First-principles data

Crystal  System  Theory  Remark  Result
oxygen outdiffusion at the rhodium (111) surface  θ_O = 14.2 nm⁻² (8 atoms/cell), least-bound atom, IS: lowest minimum at depth 2.15–4.3 Å, FS: lowest subsurface minimum at depth ≤ 2.15 Å, rest of the adlayer still adsorbed  rev-vdW-DF2  not checked against measurements  Ea (overall, without ZPE) 1.30 eV; ZPE correction to the activation energy -0.04 eV; preexponential factor A at 300 °C 9.1e+12 s⁻¹
out-diffusion of N at the C54-TiSi2(131) surface terminated by both Si and Ti  lattice labelled with a < b < c, θ = 1.4 N atoms nm⁻², segregation from the preferred site no more than 2.15 Å deep to the preferred surface site  BEEF-vdW on rescaled rev-vdW-DF2 geometries  not checked against measurements  Ea (overall, without ZPE) 0.00 eV